Computed values

Mg4NiO5 (C2/m), (31-2) slab, Mg4NiO5-terminated, with Mg4NiO5 beneath; r2SCAN+U; surface energy: 1.10 J/m2